We ran rev-vdW-DF2 on the surface reaction CH3N_ads → CH2N_ads + H_ads on single-crystal Mo(110) (remark: not checked against measurements) and found that its reaction energy (each species adsorbed separately) is -0.17 eV.

When the reaction RuH2(PF3)4* + H* → RuH(PF3)4* + H2* on Ru(0001) is calculated with optB88-vdW//rev-vdW-DF2 (remark: this method puts whole depositions too far uphill; an adsorbed state has a lower form, perhaps behind a barrier; a bond is so stretched that an adsorbate may be little more than its pieces), the reaction energy (each species adsorbed separately) is -1.04 eV.